Formula  Case  Method  Remark  Ga-F distance in the product between the atoms that were meant to bond [Å]
GaN(0001) with three NH2 and one NH3 per four top-layer Ga atoms, one on each  etch step *Ga + *NH2 + HF(g) + HF(g) → *Ga-F + HF(g) + NH3(g) (HF turning NH2 into NH3, with a second HF as the proton's relay), surface unit cell of 1.05 nm²  r2SCAN+rVV10  the polar slab has an unscreened field  3.60